Ga2TeSe4 in I4/m, I on Se's site
functional: DD-RSH-CAM
remark: further charges may be stable
transition level above valence band (+1/0): 1.87 eV
transition level below conduction band (+1/0): 0.43 eV